Calculated properties

Formula & Case & Method & Remark & Isotropic ⁶⁷Zn hyperfine coupling [MHz] & Principal ⁶⁷Zn hyperfine value (smallest in size) [MHz] & Principal ⁶⁷Zn hyperfine value (middle in size) [MHz] & Principal ⁶⁷Zn hyperfine value (largest in size) [MHz] \\
\hline
a-InGaZnO$_4$ obtained at a quenching rate of 270 K ps⁻¹ & Zn atom (neighbours O at 1.88, 1.95 and 1.97 Å; nearest metal Ga at 2.98 Å; 1.95 Å from the defect) at an O vacancy (charge +1; the missing O was bonded to 2 In and 1 Zn; nearest metals Zn at 1.9 Å, In at 2.2 Å, In at 2.5 Å, Zn at 2.8 Å and Zn at 3.1 Å) & LAK on r²SCAN geometries & not checked against measurements; a learned potential made the glass; the isotropic part lacks core polarization; this form is never the stable one in HSE06 & 113 & 105 & 106 & 127 \\